Mn$_{2}$YLaO$_{6}$ (P$\bar{3}$m1) | GGA-PBEsol | largest spin moment on one atom 3.060 μB
ordered TiTa$_{0.5}$Nb$_{0.5}$O$_{4}$ (C2/m) | MACE-MPA-0 (machine-learned potential) | volume 11 Å³/atom